DFT results

## the reaction CH3OH* → CH3* + OH* on Mo(110) precovered with 2.3 acac per nm², 1.75 nm² cell, acac: acetylacetonate
r²SCAN+rVV10//rev-vdW-DF2 results
remark: the same calculation in rev-vdW-DF2 missed its lab check on clean surfaces' barriers; the layer rearranges into a lower form than its reference; the layer has a lower arrangement that the search missed; the barrier may be too low, as DFT didn't follow the whole path
ETS − E(separately adsorbed products): 2.96 eV

## SiH₂I₂* dissociating into SiHI₂* and H* on Ru/Si-terminated RuSi (CsCl type) (110) precovered with 6.2 CO per square nanometre, 0.97 nm² of surface per periodic cell
rev-vdW-DF2 results
remark: this method missed its lab check on clean surfaces' barriers
ETS − E(separately adsorbed products): 1.02 eV
transition-state energy relative to the gas-phase reactant: -0.53 eV

## the reaction SiH* → H* + Si* on Si-terminated Mo3Si(110) precovered with 14.8 Si per nm², 1.35 nm² cell
RPBE//rev-vdW-DF2 results
remark: the surface itself rearranges; the layer has a lower arrangement that the search missed
ETS − E(separately adsorbed products): 0.76 eV

## HI decomposition (HI* → H* + I*) over F-modified Ir(111) with 13.6 F adatoms per nm², 1.03 nm² of surface per periodic cell
r²SCAN+rVV10//rev-vdW-DF2 results
remark: the same calculation in rev-vdW-DF2 missed its lab check on clean surfaces' barriers
ETS − E(separately adsorbed products): 0.87 eV

## the reaction CH3CH2I* → CH2CH2I* + H* on Ru(0001) precovered with 2.9 CH2CHCH2 per nm², 1.02 nm² cell
RPBE//rev-vdW-DF2 results
remark: an adsorbed state may be short-lived
ETS − E(separately adsorbed products): 0.32 eV

## reaction Al(CH₃)₃* → Al(CH₃)₂* + CH₃* on Al-terminated RuAl(100) precovered with 1.9 PF₃ per nm², 1.07 nm² of surface per periodic cell
RPBE//rev-vdW-DF2 results
ETS − E(separately adsorbed products): 0.51 eV
transition-state energy relative to the gas-phase reactant: 0.07 eV
coverage-induced shift of the transition-state energy from its clean-surface value, both relative to the gas phase: -0.23 eV

## the reaction SiH4* + I* → SiH3* + HI* on Si-terminated tetragonal MoSi2(112) precovered with 5.6 I per nm², 1.24 nm² cell
RPBE//rev-vdW-DF2 results
remark: the surface itself rearranges; the search may have missed a lower arrangement of the layer
ETS − E(separately adsorbed products): 1.61 eV
coverage-induced shift of the transition-state energy from its clean-surface value, both relative to the gas phase: 2.41 eV